{"compound": "Li3BiO4", "space_group": "P42/mnm", "system": "(001) surface", "method": "DFT-r2SCAN", "surface energy σ [J/m^2]": 0.79}